Computed values

cubic diamond (C), Li interstitial defect, q = +1, defect density 1×10²⁰ cm⁻³, without phonon-carrier scattering | HSE06 (partly with r²SCAN force constants) + T-matrix and Boltzmann transport (remark: the same calculation in r2SCAN missed its lab check on dopants that give free carriers; from a small supercell, whose images affect the defect strongly) | κ_L (300 K, massless defect, IFC perturbation only) 1740 W/(m·K)
a regular Zn-O bond near the interface of amorphous Al2O3 on amorphous InGa3Zn2O8, 0.5 Å into the amorphous InGa3Zn2O8 from interface 2, total charge 0, reaction: among the atoms of Zn-O + H2O, a step that breaks O-Al, Al-O and O-H and forms In-O, O-Al and O-H | RPBE (remark: one path at one site in one model; a more direct path may be much lower; not checked against measurements) | energy of the transition state with respect to the neutral site plus free H2O 1.75 eV
4H-CSi, C-site B adjacent to an O interstitial defect, 4H polytype, charge +2, spin 1/2, on the quasi-cubic site of C, about Cs symmetry, nucleus: C with 4 Si at 1.86 to 1.91 Å, 3.13 Å from the atom with the most spin, mean of 2 alike | r²SCAN on HSE06 geometries | Voronoi spin population of the atom 0.036 electrons
attack of H2SO4(aq) that breaks the Si–N bond of Si(NH2)2(OH)-NHSiH3 (a cluster representing silicon nitride), associative mechanism, 3 additional explicit waters, preformed etchant complex at 1 mol/L | LC-ωPBE-D3(BJ)/SMD//B3LYP-D4 (remark: this method missed its lab check) | Gibbs free energy of the reactant complex relative to the separated reactants at 25 °C -33.0 kJ mol⁻¹ | ΔG‡(TS1) vs. separated reactants (Si–O formation + H transfer, 25 °C) -22.3 kJ mol⁻¹ | relative Gibbs energy of intermediate 1 (adduct, 25 °C, separated reactants = 0) -85.6 kJ mol⁻¹ | G_rel(TS2) at 25 °C (Si–O bond making, isolated reactants = 0) -57.7 kJ mol⁻¹ | free energy of intermediate 2 (an adduct) with respect to the isolated reactants at 25 °C -75.5 kJ mol⁻¹ | ΔG(TS3, Si–O cleavage + H transfer) vs. separated reactants at 25 °C -62.7 kJ mol⁻¹
amorphous In-Ga-Zn-O (In:Ga:Zn = 3:1:1), In atom (neighbours O at 2.06, 2.07, 2.12, 2.12 and 2.40 Å; nearest metal Ga at 3.17 Å; 3.98 Å from the defect) at an O vacancy holding one H (charge 0; as H on metal; the missing O was bonded to 3 In and 1 Ga; nearest metals Ga at 1.6 Å, In at 2.3 Å, In at 2.5 Å, In at 3.6 Å and Ga at 3.8 Å) | HSE06 on r²SCAN geometries (remark: not checked against measurements; a learned potential made the glass; it may ionize in a larger cell; this method's Ga and In couplings were 30 to 70% too small in two measured radicals; the isotropic part lacks core polarization; this form is never the stable one in HSE06) | isotropic hyperfine constant A_iso of ¹¹⁵In 141 MHz | ¹¹⁵In hyperfine coupling tensor principal component (smallest in magnitude) 137 MHz | intermediate-magnitude principal value of the ¹¹⁵In hyperfine tensor 137 MHz | principal ¹¹⁵In hyperfine coupling constant of greatest magnitude 148 MHz
β-Si3N4(0001) with 6.0 NH2 and 6.0 NH per nm², C atom (in C2H7AlN; bonded to 2 H, C and Al) of the adsorbed product of the step N-AlEt2* + NH3 → N-AlEt(NH2)* + C2H6 (earlier: AlEt3 monomer binds at N-H and loses Et as C2H6), coverage 0.67 per nm² | HSE06 ΔSCF on r²SCAN+rVV10 geometries (remark: not checked against measurements; the product may have lower forms) | C 1s binding energy minus that of C with bonds to 2 H, C and Al in triethylaluminium vapour -1.94 eV
vacant O site with 2 hydrogen atoms introduced, located close to where amorphous Al2O3 meets the (001) face of bixbyite In2O3, 4.7 Å from interface 1, on the bixbyite In2O3 side | HISS (remark: one site in one model; not checked against measurements) | E_bind(2 H) referenced to free atoms, positive for binding, q = +2 for both initial and final states 5.11 eV | binding energy (positive if bound) relative to 2 free H atoms (Fermi level at the CBM of bixbyite In2O3) 4.72 eV
orthorhombic Pca2_1 ZrO2:Ca (3.12% of cation sites) with compensating vacancies on 1.56% and additional uncompensated vacancies on 1.56% of the O sites, unstressed, one Zr31CaO62 SQS, uniform polarization inversion, SA-type oxygen displacement across the cation planes, Pbcm structure on the path | r²SCAN+rVV10 | mean displacement of the anion sublattice relative to the cation sublattice 0.716 Å | average dynamical charge per anion along the switching path -2.00 e
the aqueous cleavage of the B-O bond of B(OH)2-OSi(OH)3 (a cluster model of borosilicate glass) by HCl, 3 further explicit waters, etchant at 1 mol/L, its parts already together, an alternative to the lowest path found, direct path with no adduct | LC-ωPBE-D3(BJ)/SMD//B3LYP-D4 (remark: this method missed its lab check) | Gibbs free energy barrier at 25 °C (largest rise from the reactants or any preceding minimum) 95.1 kJ mol⁻¹
Al3Ru2 (I4/mmm, no. 139), Al-site Cu, Wyckoff position 2a of Al | PBEsol (remark: not checked against measurements) | E_f − E_f,min for Cu sites, Ru-rich limit bounded by zero native defect formation energy 0.47 eV | E_f − E_f,min for Cu sites, Al-rich limit bounded by zero native defect formation energy 2.43 eV | relative formation energy of Cu (most stable site = 0) at chemical potentials midway between the two limits 0.61 eV
reaction Mo(PF3)4(g) + e⁻ → Mo(PF3)3(g) + PF3⁺(g) + 2e⁻ | ωB97M-V//ωB97X-D3(BJ) (remark: not checked against measurements) | 0 K thermochemical limit for the reaction 12.84 eV
wurtzite AlN with 8.33% B on the cation sublattice, (0001) thin film, in-plane biaxial strain -3%, one Al44B4N48 quasirandom supercell, homogeneous ferroelectric switching along the path through the planar h-BN-like configuration | r²SCAN+rVV10 (remark: not checked against measurements) | ΔE_sw (switching barrier) 590.7 meV per formula unit | energy difference between the reversed and initial states at fixed dopant positions 0.0 meV per formula unit
ZnEt2 adsorbed on chlorinated rutile TiO2(110), with 2.6 terminal Cl and 2.6 bridging Cl per nm², adsorbed without dissociation, 0.87/nm² | ωB97M-V//r²SCAN+rVV10 (remark: not checked against measurements; depends on the slab's thickness; at best metastable, as a reacted form is lower in r2SCAN+rVV10) | adsorption energy, defined as E(adsorbate/surface) − E(surface) − E(free adsorbate) -1.03 eV
amorphous In-Ga-Zn oxide (In:Ga:Zn = 1:4:1), Ga atom (bonded to 4 O at 1.84 to 1.89 Å) (the higher in coupling of 2 such), defect-free, quenched sample 2 | r²SCAN with semicore states (remark: such values missed their lab check; a learned potential made the glass) | NQCC C_Q for Ga-71 -17.3 MHz
Ni2SnTi (Fm-3m, no. 225), after r2SCAN structural relaxation | r²SCAN + Boltzmann transport with a constant relaxation time (remark: this method missed its lab check on Hall coefficients for a constant mean free path; the lattice has imaginary phonons at 295 K in one or more functionals) | ordinary R_H at 295 K (low-field limit, negative if electron-like) 1.81 ×10⁻¹⁰ m³/C
the gas-phase reaction Hf(OEt)4 → Hf(OH)(OEt)3 + C2H4 | CCSD(T)//PBE0-D3(BJ) (remark: not checked against measurements) | reaction enthalpy at 298 K 58.6 kJ mol⁻¹